monoclinic gallium aluminum sulfide (GaAlS3) (Cm), (010) facet, film thickness 7.2 Å
functional: PBE+D3(BJ)
remark: doubtful: it includes the strain energy of another functional's geometry
surface energy: 0.6 J/m²

tetragonal Ti2CN (P4/mmm), neutral vacant N site, 32-atom supercell, elemental reference states
functional: DFT-LDA
remark: doubtful: it includes the strain energy of another functional's geometry
defect formation energy: 3.4 eV